DFT results

compound; symmetry; system; method; remark; result; experimental value
manganese bromide (MnBr2); C2/m; -; rVV10; -; "crystallographic density Dx 4.432 g/cc; average distance from each atom to its closest neighbor 2.702 Å; unit-cell parameter a 6.699 Å; cell length b 3.866 Å; c lattice constant 6.607 Å; β angle of the conventional unit cell 109.9 °"; MnBr2 (P-3m1): density = 4.385 g/cm³ (298 K, specific gravity 25/4 C)
Ge4Si3C; Cm; -1.2% equibiaxial strain in (001); DFT-PBEsol; -; "density of electronic states g(E) within roughly 0.2 eV on either side of the Fermi level 0.127 states/eV per atom; ΔE vs. the undeformed cell 2.995 meV per atom; mean in-plane normal stress in the tension-positive convention -2.100 GPa"; -
PbZnSSe; P4/mmm; at 4 GPa; DFT (r2SCAN); -; average volume per atom 21.8 Å^3/atom; -
CoNa5SO2; P4/mmm; -1% equibiaxial strain in (001); DFT-PBE; -; softest optical mode frequency at q = 0 (negative if unstable) 80.48 cm-1; -
Pt-Cu compound PtCu; Pm-3m; -; DFT (r2SCAN); doubtful: it includes the strain energy of another functional's geometry; relative energy vs. the Cmmm polymorph -15.13 meV per atom; -
LiHTa2O6; R3; at 5 GPa; PBE0@PBE; -; calculated minimum direct band gap 6.190 eV; -
Ti-Bi compound Ti3Bi; P63/mmc; -2% equibiaxial strain in (0001); DFT-PBE; -; relative change in the (0001) interplanar spacing 1.641 %; -
gallium aluminum antimonide (GaAl2Sb3); Imm2; -; DFT-PBEsol; -; energy relative to the Cm ordering 0.164 meV per atom; -
wurtzite AlAs; -; -; DFT (r2SCAN); doubtful; electron effective mass m* 0.31 m_0; AlAs (F-43m): electron mass = 0.71 m_e (low temperature)
Ge2SiN4; Cc; -1.5% biaxial strain in the (001) plane; DFT-PBEsol; -; mean in-plane normal stress in the tension-positive convention -7.068 GPa; -
Cd3S2Se; P3m1; +0.75% equibiaxial strain in (0001); Stillinger-Weber (force field); -; "ΔE vs. the undeformed cell 1.168 meV per atom; mean in-plane normal stress in the tension-positive convention 0.954 GPa"; -
hexagonal MgB2; -; -; PET-OMAD-S (machine-learned potential); without LO-TO splitting; ω_max(Γ) 748 cm-1; -